Computed values

amorphous In-Ga-Zn-O (In:Ga:Zn = 1:3:6), O atom (bonded to 2 In and 2 Zn; 3.35 Å from the defect) at interstitial H (charge -1; as a hydroxyl; nearest metals Zn at 2.3 Å, Zn at 2.3 Å, Zn at 2.6 Å, Zn at 2.7 Å and In at 2.8 Å)
functional: HSE06 on r2SCAN geometries
remark: such values missed their lab check; a learned potential made the glass; metals trap two of the electrons, and in HSE06 such forms are almost never as stable as charge +1
¹⁷O QCC (C_Q): -2.07 MHz

amorphous In-Ga-Zn-O (In:Ga:Zn = 4:1:1), O atom (bonded to 2 In and 1 Ga at 1.89 to 2.24 Å), quenched sample no. 5, free of defects
functional: HSE06 on r2SCAN geometries
remark: such values missed their lab check; a learned potential made the glass
¹⁷O QCC (C_Q): 5.09 MHz

non-crystalline Ga-Zn oxide of metal composition Ga:Zn = 1:5, O atom (bonded to 1 Ga and 2 Zn; 1.61 Å from the defect) at interstitial H (charge +1; as a hydroxyl; nearest metals Ga at 2.4 Å, Zn at 2.4 Å, Zn at 2.5 Å, Ga at 2.6 Å and Zn at 2.7 Å)
functional: DFT (r2SCAN)
remark: such values missed their lab check; a learned potential made the glass
¹⁷O QCC (C_Q): 3.47 MHz
EFG asymmetry parameter η: 0.46

non-crystalline In-Ga oxide of metal composition In:Ga = 2:1, O atom (bonded to 3 In and 1 Ga at 1.93 to 2.44 Å), quenched sample no. 6, free of defects
functional: HSE06 on r2SCAN geometries
remark: such values missed their lab check; a learned potential made the glass
¹⁷O QCC (C_Q): 2.21 MHz

amorphous In-Ga-Zn-O (In:Ga:Zn = 1:2:1), O atom (bonded to 1 In, 2 Ga and 1 Zn at 1.88 to 2.21 Å), quenched sample no. 6, free of defects
functional: HSE06 on r2SCAN geometries
remark: such values missed their lab check; a learned potential made the glass; the sign means little, as η is near 1
¹⁷O QCC (C_Q): -2.52 MHz

amorphous Ga-Zn oxide (Ga:Zn = 1:1), O atom (bonded to 1 Ga and 2 Zn at 1.79 to 1.89 Å), defect-free, quenched sample 8
functional: DFT (r2SCAN)
remark: such values missed their lab check; a learned potential made the glass
¹⁷O QCC (C_Q): 4.41 MHz
EFG asymmetry parameter η: 0.32

non-crystalline In-Zn oxide of metal composition In:Zn = 1:2, O atom (bonded to 1 In and 3 Zn; 3.94 Å from the defect) at interstitial H (charge -1; as H on metal; nearest metals In at 1.8 Å, Zn at 1.9 Å, Zn at 2.1 Å, In at 2.9 Å and In at 2.9 Å)
functional: LAK on r2SCAN geometries
remark: such values missed their lab check; a learned potential made the glass; usually not the lowest form at this charge
¹⁷O QCC (C_Q): 1.68 MHz

non-crystalline In-Ga oxide of metal composition In:Ga = 1:2, O atom (bonded to 1 In and 2 Ga; 2.95 Å from the defect) at an O vacancy holding one H (charge -1; as H on metal; the missing O was bonded to 1 In and 2 Ga; nearest metals Ga at 1.7 Å, Ga at 1.9 Å, In at 2.2 Å, In at 3.2 Å and Ga at 3.5 Å)
functional: LAK on r2SCAN geometries
remark: such values missed their lab check; a learned potential made the glass; the structure isn't a minimum in HSE06; metals trap two of the electrons, and in HSE06 such forms are almost never as stable as charge +1
¹⁷O QCC (C_Q): 5.57 MHz

non-crystalline In-Zn oxide of metal composition In:Zn = 2:1, O atom (neighbours In at 2.01 Å (which has 5 O), In at 2.08 Å (5 O), In at 2.13 Å (6 O); 3.47 Å from the defect) at an O vacancy holding one H (charge +1; as H on metal; the missing O was bonded to 2 In and 1 Zn; nearest metals Zn at 1.8 Å, In at 2.1 Å, In at 2.6 Å, In at 3.7 Å and Zn at 3.8 Å)
functional: LAK on r2SCAN geometries
remark: such values missed their lab check; a learned potential made the glass; includes a lasting rearrangement of the glass
¹⁷O QCC (C_Q): 4.47 MHz
EFG asymmetry parameter η: 0.84

amorphous In-Ga-Zn-O (In:Ga:Zn = 2:3:1), O atom (bonded to 2 Ga and 1 Zn at 1.81 to 1.98 Å), quenched sample no. 6, free of defects
functional: DFT (r2SCAN)
remark: such values missed their lab check; a learned potential made the glass
¹⁷O QCC (C_Q): 4.57 MHz
EFG asymmetry parameter η: 0.51

amorphous In-Ga-Zn-O (In:Ga:Zn = 10:1:1), O atom (bonded to 3 In and 1 Ga at 1.90 to 2.46 Å), quenched sample no. 7, free of defects
functional: DFT (r2SCAN)
remark: such values missed their lab check; a learned potential made the glass
¹⁷O QCC (C_Q): 3.13 MHz
EFG asymmetry parameter η: 0.37

non-crystalline In-Zn oxide of metal composition In:Zn = 1:5, O atom (bonded to 4 Zn; 2.99 Å from the defect) at an O vacancy (charge 0; the missing O was bonded to 1 In and 3 Zn; nearest metals Zn at 1.5 Å, Zn at 2.0 Å, Zn at 2.4 Å, In at 2.5 Å and Zn at 3.1 Å)
functional: HSE06 on r2SCAN geometries
remark: such values missed their lab check; a learned potential made the glass
¹⁷O QCC (C_Q): 1.39 MHz

amorphous In-Ga oxide (In:Ga = 3:1), O atom (bonded to 3 In and 1 Ga; 1.98 Å from the defect) at interstitial H (charge +1; as a hydroxyl; nearest metals Ga at 2.2 Å, In at 2.6 Å, In at 3.0 Å, Ga at 3.1 Å and In at 3.2 Å)
functional: HSE06 on r2SCAN geometries
remark: such values missed their lab check; a learned potential made the glass
¹⁷O QCC (C_Q): -2.68 MHz

non-crystalline Ga-Zn oxide of metal composition Ga:Zn = 1:2, O atom (bonded to 2 Ga and 1 Zn at 1.85 to 1.99 Å), quenched sample no. 7, free of defects
functional: DFT (r2SCAN)
remark: such values missed their lab check; a learned potential made the glass
¹⁷O QCC (C_Q): 5.70 MHz
EFG asymmetry parameter η: 0.50

amorphous In-Ga-Zn-O (In:Ga:Zn = 2:1:1), O atom (bonded to 2 In, 1 Ga and 1 Zn at 1.89 to 2.43 Å), quenched sample no. 8, free of defects
functional: DFT (r2SCAN)
remark: such values missed their lab check; a learned potential made the glass
¹⁷O QCC (C_Q): -2.91 MHz
EFG asymmetry parameter η: 0.22

amorphous In-Ga oxide (In:Ga = 1:5), O atom (bonded to 2 In and 1 Ga; 2.92 Å from the defect) at an O vacancy (charge 0; the missing O was bonded to 2 In and 2 Ga; nearest metals Ga at 1.0 Å, Ga at 2.2 Å, In at 2.2 Å, In at 2.8 Å and Ga at 3.2 Å)
functional: HSE06 on r2SCAN geometries
remark: such values missed their lab check; a learned potential made the glass
¹⁷O QCC (C_Q): 4.22 MHz

amorphous In-Ga-Zn-O (In:Ga:Zn = 3:2:1), O atom (bonded to 1 In and 2 Ga; to 2 In and 2 Ga without the defect; 2.50 Å from the defect) at interstitial H (charge -1; as a hydroxyl; nearest metals In at 2.6 Å, Ga at 2.6 Å, In at 2.6 Å, In at 2.6 Å and Ga at 2.9 Å)
functional: DFT (r2SCAN)
remark: such values missed their lab check; a learned potential made the glass; it may ionize in a larger cell; metals trap two of the electrons, and in HSE06 such forms are almost never as stable as charge +1
¹⁷O QCC (C_Q): 5.14 MHz
EFG asymmetry parameter η: 0.27

amorphous In-Ga-Zn-O (In:Ga:Zn = 2:1:2), O atom (bonded to 1 In, 1 Ga and 2 Zn at 1.94 to 2.15 Å), quenched sample no. 7, free of defects
functional: HSE06 on r2SCAN geometries
remark: such values missed their lab check; a learned potential made the glass
¹⁷O QCC (C_Q): 3.41 MHz

non-crystalline In-Zn oxide of metal composition In:Zn = 1:1, O atom (bonded to 2 In and 2 Zn; 2.69 Å from the defect) at an O vacancy (charge 0; the missing O was bonded to 2 In and 2 Zn; nearest metals In at 1.4 Å, Zn at 1.7 Å, In at 2.6 Å, Zn at 2.7 Å and Zn at 3.0 Å)
functional: LAK on r2SCAN geometries
remark: such values missed their lab check; a learned potential made the glass; it may ionize in a larger cell; the sign means little, as η is near 1
¹⁷O QCC (C_Q): 2.77 MHz

amorphous In-Ga-Zn-O (In:Ga:Zn = 2:1:3), O atom (bonded to 2 In and 1 Zn; 3.60 Å from the defect) at interstitial H (charge +1; as a hydroxyl; nearest metals In at 2.5 Å, In at 2.7 Å, In at 2.8 Å, Zn at 2.9 Å and Zn at 3.1 Å)
functional: LAK on r2SCAN geometries
remark: such values missed their lab check; a learned potential made the glass
¹⁷O QCC (C_Q): 4.47 MHz

amorphous Ga2O3, O atom (bonded to 3 Ga at 1.83 to 2.01 Å) (the 5th highest in coupling of 5 such), defect-free, quenched sample 6
functional: DFT (r2SCAN)
remark: such values missed their lab check; a learned potential made the glass
¹⁷O QCC (C_Q): 4.59 MHz
EFG asymmetry parameter η: 0.65

amorphous In-Ga-Zn-O (In:Ga:Zn = 1:1:2), O atom (bonded to 4 Zn; 3.16 Å from the defect) at interstitial H (charge -1; as a hydroxyl; nearest metals Zn at 2.4 Å, In at 2.6 Å, In at 2.7 Å, Ga at 2.9 Å and Zn at 2.9 Å)
functional: DFT (r2SCAN)
remark: such values missed their lab check; a learned potential made the glass; it may ionize in a larger cell; metals trap two of the electrons, and in HSE06 such forms are almost never as stable as charge +1; includes a lasting rearrangement of the glass
¹⁷O QCC (C_Q): -2.82 MHz
EFG asymmetry parameter η: 0.75

non-crystalline In-Zn oxide of metal composition In:Zn = 5:1, O atom (bonded to 1 In and 3 Zn at 1.97 to 2.29 Å), quenched sample no. 6, free of defects
functional: HSE06 on r2SCAN geometries
remark: such values missed their lab check; a learned potential made the glass
¹⁷O QCC (C_Q): -1.08 MHz

non-crystalline In-Ga oxide of metal composition In:Ga = 1:1, O atom (bonded to 1 In and 2 Ga at 1.79 to 2.09 Å), quenched sample no. 7, free of defects
functional: HSE06 on r2SCAN geometries
remark: such values missed their lab check; a learned potential made the glass
¹⁷O QCC (C_Q): 5.13 MHz